- Al₂AsSb [P4̄m2], biaxially strained by +1.2% in the (001) plane: r2SCANh calculated Eg 1.5 eV
- InGaSb2 [Pmc21]: HSEsol calculated Eg 0.3 eV [expt.: Ga0.5In0.5Sb (alloy, F-43m): band gap 0.34 eV]
- WMo₂O₈ [P3̄m1], biaxially strained by +1.5% in the (0001) plane: HSE06 calculated Eg 0.0 eV
- MgYNiCu [F-43m]: PBEsol+DMFT calculated Eg 0.0 eV
- Mg4ZnSe5 [R3m]: AM05 calculated Eg 1.9 eV
- cubic trisodium antimonide: N12-SX calculated Eg 0.9 eV [expt.: Na3Sb (α, P63/mmc): band gap 1.1 eV]
- Zr2SeS [Imma]: HSE06 calculated Eg 0.0 eV
- zinc monoselenide [P3m1], biaxially strained by +1% in the (0001) plane: LDA calculated Eg 1.0 eV [expt.: ZnSe (F-43m): band gap 2.7 eV (p-type)]